Calculated properties

Li₃SbTe₄ [I4̄2m, No. 121] | HSE | calculated energy gap: 1.5 eV
SnGeSi₆ [P4̄2m, No. 111], +2.4% (001) biaxial strain, out-of-plane dimension fixed | HSE | calculated energy gap: 0.8 eV
BaAgAuF6 [C2], +6.75% shear strain between [001] and [010] | revPBE0 | calculated energy gap: 3.2 eV
cadmium zinc telluride (CdZn₄Te₅) [P3m1, No. 156], under biaxial strain of -1% in the (0001) plane | SG4 | calculated energy gap: 0.8 eV
Y₂Ag₂TeSSe₂ [Cm, No. 8] | CAM-B3LYP | calculated energy gap: 4.2 eV
silver aluminum tin sulfide (AgAlSnS₄) [I4̄, No. 82] | HSE | calculated energy gap: 2.8 eV
calcium zinc oxide (Ca₄ZnO₅) [I4, No. 79] | HSE | calculated energy gap: 4.9 eV
Ba₄SrAu₂S₇O [Cm, No. 8], under biaxial strain of +3% in the (100) plane | RS-DDH | calculated energy gap: 1.4 eV
zinc tungstate [I4₁/a, No. 88] | HSE | calculated energy gap: 3.5 eV
InAlPAs [Pmm2], -2.4% biaxial strain in the (010) plane | GGA-PBEsol | calculated energy gap: 0.9 eV
Cs2SnS2O8 [R-3m] | RS-DDH | calculated energy gap: 6.5 eV
Sn₂Cd₃SSe₄ [Imm2, No. 44] | optB86b-vdW | calculated energy gap: 1.4 eV